First-principles data

Within r2SCAN-D4//ωB97X-D3(BJ), the gas-phase dissociative electron attachment e⁻ + ZnCl2(NHMe2) → ZnCl2⁻ + HNMe2 (remark: not checked against measurements) is found to have a thermochemical threshold E_th(0 K) of -0.11 eV.
An H atom (neighbours In at 1.93 Å (which has 5 O), In at 2.00 Å (5 O); nearest O at 2.54 and 2.59 Å) at an O vacancy holding one H (charge 0; as H on metal; the missing O was bonded to 3 In and 1 Zn; nearest metals In at 2.0 Å, In at 2.1 Å, Zn at 2.4 Å, Zn at 3.2 Å and Zn at 3.2 Å) in amorphous phase of In-Ga-Zn-O with 2:1:3 cation stoichiometry was studied in HSE06 on r2SCAN geometries (remark: a learned potential made the glass; it may ionize in a larger cell; this form is never the stable one in HSE06), where its site-projected s spin magnetisation (PAW sphere) equals 0.003 electrons.
the gas-phase reaction RuCpMe(CO)2 → RuCpMe(CO) + CO was studied in a collision-limit estimate on ωB97M-V//PBE0-D3(BJ) (remark: not checked against measurements), where its maximum possible log10 k∞ at 200 °C, k∞ in s⁻¹ equals -2.6, its maximum possible log10 k∞ at 300 °C, k∞ in s⁻¹ equals 1.1 and its maximum possible log10 k∞ at 400 °C, k∞ in s⁻¹ equals 3.7.
Within B3LYP-D4/C-PCM, the first transition state in the aqueous cleavage of the In-O bond of In(OH)2(H2O)-OIn(OH)2(H2O) (a cluster model of In2O3) by HF2⁻ with NH4⁺ (3 further explicit waters, etchant at 1 mol/L, its parts already together, a path on which the metal first binds the new group; at this point: In-F forms) is found to have a length of the In–O bond to the leaving group of 2.120 angstrom, an abs(ν_imag) of 67 cm⁻¹, a r(In–F, forming) of 2.842 angstrom and an angle of the bond being formed to the leaving-group bond of 64 deg.
A Hf atom (bonded to 1 H at 1.80 Å and 5 O at 2.05 to 2.31 Å; bonded to the added H; 1.0 Å into the amorphous HfO2 from the interface) at interstitial H (charge -1; 0.5 Å into the amorphous SiO2 from the interface) in a stack of a-HfO2/a-SiO2 stack was studied in PBEsol ΔSCF on HSE06 geometries (remark: atoms' shifts narrowly missed their lab check; one small model of the interface; includes a wider rearrangement of the stack; the frozen core made Hf's shifts 21% too large in test molecules), where its defect-induced shift in the Hf 4f binding energy of the same atom equals -0.37 eV, its initial-state Hf 4f binding energy shift relative to the same atom in the defect-free structure equals -0.32 eV and its final-state contribution to the Hf 4f core-level shift relative to the same atom without the defect equals -0.05 eV.
Within HSE06, P on O's site in MgO [Fm-3m] (charge 0, spin 1/2, about D3d symmetry, nucleus: O with 6 Mg at 2.09 to 2.18 Å, 3.01 Å from the atom with the most spin, mean of 6 alike) is found to have a principal component of A(¹⁷O) with the smallest absolute value of -10.7 MHz, a ¹⁷O principal hyperfine coupling constant (middle by magnitude) of -10.8 MHz, a ¹⁷O HFC principal value A_ii (greatest in magnitude) of -30.9 MHz and a core-polarization contribution to the ¹⁷O isotropic hyperfine coupling constant of 5.35 MHz.
The N(i)–N(i) center in wurtzite gallium mononitride (charge +1, spin 1/2, about C1 symmetry, nucleus: N with 1 N at 1.40 Å and 3 Ga at 1.94 to 2.01 Å, 1.4 Å from the atom with the most spin) was studied in r2SCAN on HSE06 geometries, where its quadrupolar coupling constant C_Q for nitrogen-14 equals 4.31 MHz and its net spin within the atom's Voronoi cell equals 0.041 electrons.
Within ωB97X-D3(BJ), gaseous CrBr2⁺ (quartet, cation of: chromium dibromide) is found to have a chromium–bromine distance (centre to ligand) of 2.200 angstrom and an angle subtended at Cr by two Br atoms of 122 deg.
the loss of one H atom from adsorbed CH3C(O)2CHC(CH2)O to the Rh(211) surface, leaving CH3C(O)2CC(CH2)O* and H* was studied in RPBE//rev-vdW-DF2, where its E_a from the adsorbed reactant equals 0.78 eV.
Within LC-ωPBE-D3(BJ)/SMD//B3LYP-D4, the rupture of the silicon–silicon bond in a Si(SiH3)(OH)2-SiH3 cluster representing silicon by two molecules of HF in aqueous medium (3 further explicit waters, etchant at 1 mol/L, its parts already together, associative path) (remark: this method missed its lab check) is found to have a Gibbs energy change ΔG for forming the prereaction complex from the separated reactants at 25 °C of 25.5 kJ mol⁻¹, a first transition-state Gibbs energy referenced to infinitely separated reactants (silicon–fluorine bond formation and 3 hydrogen transfers, 25 °C) of 63.3 kJ mol⁻¹, a Gibbs free energy of the intermediate (adduct) relative to the separated reactants at 25 °C of 48.3 kJ mol⁻¹, a Gibbs energy at 25 °C of the second activated complex (Si–Si bond scission and 3 hydrogen transfers) taking the separated reactants as zero of 94.7 kJ mol⁻¹ and a ΔG of the product complex vs. separated reactants (25 °C) of -95.0 kJ mol⁻¹.
The reaction H2 → H* + H* on bare iridium(111) (1.02 nm² cell, gas at 10 Pa) was studied in transition-state theory on optB88-vdW//r2SCAN+rVV10 (remark: r2SCAN+rVV10 missed its lab check on barriers; assumes that the H is carried off; no saddle was found), where its base-10 logarithm of the per-site net rate in s⁻¹ at 150 °C, assuming no competing reactions equals 5.3, its base-10 logarithm of the per-site net rate in s⁻¹ at 250 °C, assuming no competing reactions equals 5.2, its base-10 logarithm of the per-site net rate in s⁻¹ at 350 °C, assuming no competing reactions equals 5.2 and its base-10 logarithm of the per-site net rate in s⁻¹ at 450 °C, assuming no competing reactions equals 5.1.
HfO2 (polar orthorhombic Pca2₁) doped with Ca on 3.12% of the cation sublattice and charge-balanced by vacancies on 1.56% of O sites ((001) film at +3% biaxial strain, one quasi-random Hf31CaO63 cell, uniform polarization reversal with oxygen crossing the cation planes, through Pbcm) was studied in HSE06 on r2SCAN+rVV10 geometries, where its calculated electronic band gap (at the transition state) equals 4.48 eV.
Within r2SCAN+rVV10, HfCl4 adsorbed on a full inhibitor layer of diethyl disulfide (bound by Et2S2 → 2 C2H5S*; 2.7 per nm²) on bare W(110) (1.48 nm² cell) is found to have a d_min(Hf_molecule–H_inhibitor) of 3.07 angstrom, a h(Hf) of the precursor above the uppermost heavy atom of the unperturbed layer of 2.5 angstrom and a net Bader charge on the adsorbed molecule of -0.07 e.
the reaction Ru(C2H4)F4* → RuF4* + C2H4* on Al-terminated RuAl(100) was studied in harmonic transition-state theory on optB88-vdW//rev-vdW-DF2 (remark: the same calculation in rev-vdW-DF2 missed its lab check on barriers; only an estimate, as no saddle converged), where its log10 k_fwd (s⁻¹) at 200 °C equals 4.8, its log10 k_fwd (s⁻¹) at 300 °C equals 6.6, its log10 k_fwd (s⁻¹) at 400 °C equals 7.9 and its log10 of the reverse rate coefficient in s⁻¹ per surface site at 300 °C, for unit coverages of the reacting species equals 8.0.
P(ads) as an atomic adsorbate on Al-terminated Al3Ti(110) was studied in rev-vdW-DF2, where its minimum adsorbate–surface P–Al distance equals 2.33 angstrom and its minimum adsorbate–surface P–Ti distance equals 2.48 angstrom.
SiH(NMe2)3 adsorbed on bare NiAl(110) (coverage 1.08 per nm², intact) was studied in vdW-DF2 (remark: the same calculation in r2SCAN+rVV10 missed its lab check; at best metastable, as a reacted form is lower in r2SCAN+rVV10), where its adsorption energy (negative if bound) equals -0.51 eV.
A top Si atom (originally bonded to 4 O) carrying 2 hfac (the surface has 2 H on its O atoms) on amorphous SiO2 at a free-OH density of 1.4 nm⁻² (1.45 nm² cell) was studied in r2SCAN+rVV10 (remark: a state may be metastable; another bridge of the slab opens too; one patch of a glass that a learned potential made; the site is in a strained three-membered ring; the surface is metastable, as it has a lower form), where its net Bader charge on the Si atom equals 3.35 e, its sum of the Bader charges of the ligands equals -1.75 e, its outward shift of the Si atom equals 0.29 angstrom, its length of the shortest bond between Si and a surface atom equals 1.68 angstrom and its number of unbroken bonds between the Si atom and the surface equals 2.
Within LAK on r2SCAN geometries, an O atom (bonded to 2 In, 1 Ga and 1 Zn at 1.84 to 2.60 Å) in amorphous phase of In-Ga-Zn-O with 2:2:1 cation stoichiometry (defect-free, quenched sample 7) (remark: such values missed their lab check; a learned potential made the glass; the sign means little, as η is near 1) is found to have a NQCC C_Q for ¹⁷O of -4.10 MHz.
the aqueous cleavage of the Si-O bond of Si(CH2CH2CF3)(OH)2-OSiH3 (a cluster model of a low-k film or a silane's monolayer) by F⁻ (3 further explicit waters, etchant at 1 mol/L, associative path) was studied in ωB97M-V/SMD//B3LYP-D4 (remark: this method missed its lab check), where its gas-phase electronic contribution to ΔG‡ at 25 °C equals -123.2 kJ mol⁻¹, its continuum solvation contribution to ΔG‡ at 25 °C equals 101.2 kJ mol⁻¹, its vibrational zero-point term in the activation Gibbs energy at T = 25 °C equals 18.1 kJ mol⁻¹, its ΔH‡_thermal (25 °C, excl. ZPE) equals -7.1 kJ mol⁻¹ and its entropy correction (-TΔS) to the Gibbs activation energy at 25 °C equals 75.1 kJ mol⁻¹.
Within r2SCAN-D4//PBE0-D3(BJ), the gas-phase reaction TiCp(OMe)3 + H2 → TiH(OMe)3 + CpH (remark: not checked against measurements) is found to have a ΔH_298K for the reaction of 147.3 kJ mol⁻¹.
an isolated system of one neutral chromium atom and one neutral ruthenium atom (lowest electronic state found, relative to the separate atoms) was studied in scalar-relativistic r2SCAN (remark: not checked against measurements), where its potential energy of interaction with the atoms 0.25 Å apart equals 10762.7 eV, its potential energy of interaction with the atoms 0.3 Å apart equals 7033.5 eV, its potential energy of interaction with the atoms 0.35 Å apart equals 4701.6 eV, its potential energy of interaction with the atoms 0.4 Å apart equals 3279.3 eV, its potential energy of interaction with the atoms 0.45 Å apart equals 2352.0 eV and its potential energy of interaction with the atoms 0.5 Å apart equals 1725.2 eV.
iridium monosilicide [Pnma] (0.2 at.% excess Si) was studied in RPBE + transition-state theory with r2SCAN vibrations (remark: the same calculation in r2SCAN missed its lab check on diffusion in compounds; the perfect crystal would probably distort at 0 K; a lower path may exist; the crystal distorts easily, so it may depend on the cell; may not be converged with the cell's size), where its diffusion activation energy Q in the c direction at 300 °C for net transport of entire formula units (not tracer diffusion) equals 2.87 eV, its log10 of the mass-transport (not tracer) diffusion coefficient of whole formula units in cm²/s at 100 °C along the c axis equals -43.1, its log10 of the mass-transport (not tracer) diffusion coefficient of whole formula units in cm²/s at 300 °C along the c axis equals -29.5 and its log10 of the mass-transport (not tracer) diffusion coefficient of whole formula units in cm²/s at 400 °C along the c axis equals -25.8.
Within LAK on r2SCAN geometries, an O atom (bonded to 1 In, 1 Ga and 2 Zn; 2.96 Å from the defect) at an O vacancy holding one H (charge -1; as H on metal; the missing O was bonded to 1 Ga and 3 Zn; nearest metals Zn at 2.0 Å, Ga at 2.2 Å, Zn at 2.5 Å, Zn at 2.5 Å and Zn at 2.7 Å) in low-density amorphous structure of InGaZnO4 at 5.53 grams per cubic centimetre (remark: such values missed their lab check; a learned potential made the glass; it may ionize in a larger cell; metals trap two of the electrons, and in HSE06 such forms are almost never as stable as charge +1) is found to have a NQCC C_Q for ¹⁷O of 2.50 MHz.
heavily indium-doped 3C-SiC (F-43m) with 1.56% carbon-site substitution (7.6×10²⁰ cm⁻³) (periodic array of neutral dopants, at the undoped r2SCAN lattice, no spin-orbit coupling) was studied in TASK on r2SCAN geometries (remark: not checked against measurements), where its proportion of the CBM wavefunction residing on In equals 2.1 % and its difference in conduction band edge energy between spin channels (minority minus majority) equals 0.011 eV.
4H-SiC (P63mc) doped with 7.6×10²⁰ cm⁻³ P (1.56% of the Si sublattice) (periodic array of neutral dopants, site beside 4 C (quasi-cubic), at the undoped r2SCAN lattice, site symmetry 3m, no spin-orbit coupling) was studied in HSE06 on r2SCAN geometries (remark: this method missed its lab check; another form is close in energy, and other methods may prefer it), where its rigid-band electron optical effective mass of the undoped host at equal carrier density equals 0.412 m₀ and its unscreened plasma energy of the undoped host in the rigid-band approximation at the same electron concentration equals 1.59 eV.
A C atom (in C3H9Si; bonded to 3 H and Si; one of 3 alike) of the adsorbed product of the step O-H* + SiMe3Cl → O-SiMe3* + HCl on hydroxylated α-Al2O3(0001) slab carrying 15.3 bridging OH groups per square nanometer of surface (coverage 0.73 per nm²) was studied in PBEsol ΔSCF on r2SCAN+rVV10 geometries (remark: its lab check passed, but had no case like this; the product may have lower forms), where its BE(C 1s) relative to E_vac of the surface prior to adsorption (single-line experimental calibration) equals 288.40 eV.
an isolated pair of neutral K and Se atoms (lowest electronic state found, relative to the separate atoms) was studied in scalar-relativistic CCSD(T) (remark: not checked against measurements), where its potential energy of interaction with the atoms 0.9 Å apart equals 180.7 eV, its potential energy of interaction with the atoms 1 Å apart equals 120.7 eV, its potential energy of interaction with the atoms 1.1 Å apart equals 79.73 eV, its potential energy of interaction with the atoms 1.2 Å apart equals 52.74 eV, its potential energy of interaction with the atoms 1.3 Å apart equals 35.29 eV and its potential energy of interaction with the atoms 1.4 Å apart equals 24.04 eV.
Within LDA on r2SCAN+rVV10 geometries, a shorted capacitor of tetragonal (P4mm) PbTiO3 (001) between V(001) electrodes (16 cation planes thick, ending in TiO2 below and PbO above, bcc V strained to fit the film, abrupt single-domain model) (remark: not checked against measurements; the electrode is strained by up to 7.9%; carriers spilled into the film in r2SCAN+rVV10, so barriers and fields reflect a pinned band edge, not the interface; sensitive to the k-mesh) is found to have a difference in electron barrier height averaged over both contacts (upward minus downward polarisation) of 0.14 eV.
Within HSE06, Hf0.5Zr0.5O2 in the monoclinic P21/c structure, Al content 6.25% of cation sites, oxygen-vacancy content 1.56% compensating and 3.12% uncompensated, per oxygen site (stress-free, one quasi-random Hf15Zr15Al2O61 cell) (remark: not checked against measurements) is found to have a calculated electronic band gap (counting any defect levels) of 1.74 eV.
a free-standing (001) film of 2 cation layers cut from anatase (I41/amd) TiO2 (bare) was studied in r2SCAN+rVV10 (remark: not checked against measurements), where its mean cation q_Bader (cation layer 1 from the surface, two-face average) equals 2.26 e.
the fcc Rh(111) / CsCl-type IrAl(110) junction (listed from the bottom up, matched at 10:5 surface cells, strained by up to 2.7%, close-packed rows parallel) was studied in PBEsol (remark: the same calculation in r2SCAN missed its lab check; an idealized interface), where its W_ad of the Rh/IrAl interface with Rh below equals 4.27 J m⁻².
An In atom (bonded to 5 O; 3.29 Å from the defect) at an O vacancy holding one H (charge +1; as H on metal; the missing O was bonded to 3 In; nearest metals In at 2.1 Å, In at 2.3 Å, In at 2.6 Å, In at 2.9 Å and In at 3.3 Å) in amorphous phase of In-Ga-Zn-O with 5:1:6 cation stoichiometry was studied in r2SCAN (remark: not checked against measurements; a learned potential made the glass; without the cell's charged background, about 0.2 eV higher per unit of positive charge; with the core hole its sign may differ), where its initial-state contribution to the In 1s binding energy shift from the average over In atoms in the defect-free film equals 0.16 eV and its In 1s binding energy shift in the initial-state approximation, relative to the same atom without the defect equals 0.06 eV.